Crystal & Space group & Case & Method & Remark & Formation energy [eV] \\
\hline
ordered Ge$_{0.5}$Si$_3$Sn$_{0.5}$C$_3$ & Cm, #8 & neutral missing silicon atom ($\mathrm{v_{Si}}$) (site 2 of 6), pure-element reservoirs, 28-atom supercell & HSE06 hybrid DFT & doubtful: it includes the strain energy of another functional's geometry & 0.72 \\
Sn$_2$Si$_4$C$_3$Ge$_3$ & Pm, #6 & neutral missing germanium atom ($\mathrm{v_{Ge}}$) (site 2 of 3), pure-element reservoirs, 24-atom supercell & r2SCAN+rVV10 & doubtful & 0.21 \\
In$_6$NAs$_5$ & Cm, #8 & neutral missing indium atom ($\mathrm{v_{In}}$) (site 2 of 4), pure-element reservoirs, 36-atom supercell & HSE06 hybrid DFT & doubtful: it includes the strain energy of another functional's geometry & 3.77 \\
Rh2PdSn & I4/mmm & neutral Rh vacancy, 32-atom cell, from the pure elements & vdW-DF-cx & doubtful: it includes the strain energy of another functional's geometry & 0.71 \\
Ni$_6$GaAl$_5$ & Cmmm, #65 & neutral antisite gallium on the nickel sublattice ($\mathrm{Ga_{Ni}}$) (next to 6 Al and 2 Ga), pure-element reservoirs, 36-atom supercell & HSE06 hybrid DFT & doubtful: it includes the strain energy of another functional's geometry & 1.75 \\
Ba$_2$RuAlO$_6$ & Fm$\bar{3}$m, #225 & neutral missing barium atom ($\mathrm{v_{Ba}}$), pure-element reservoirs, 30-atom supercell & SevenNet-l3i5 (machine-learned potential) & not the ground state & 7.26 \\
In$_4$AlN$_2$As$_3$ & P1, #1 & neutral nitrogen self-interstitial ($\mathrm{N_{i}}$), pure-element reservoirs, 30-atom supercell & SevenNet-0 (machine-learned potential) & - & 0.54 \\
TiSnSSe$_3$ & - & neutral missing selenium atom ($\mathrm{v_{Se}}$) (site 5 of 6) in a sheet, pure-element reservoirs, 36-atom supercell & SevenNet-l3i5 (machine-learned potential) & - & 0.56 \\